First-principles data

Compound  Space group  Case  Theory  Remark  Result
CuAlSSe  I2_12_12_1, No. 24  -  HSE06  -  formation energy from the elements -0.89 eV/atom
HfTi2  P6/mmm, No. 191  -  r2SCAN  -  mean atomic volume 18.9 Å^3/atom
MgCdSe2  P-4m2, No. 115  (001)-plane biaxial strain: -3.6%  r2SCAN  -  mean atomic volume 26.8 Å^3/atom
CaCd2As2  P-3m1  -  PET-OMAD-S (machine-learned potential)  without LO-TO splitting  maximum zone-center phonon frequency (no LO-TO splitting) 188 cm⁻¹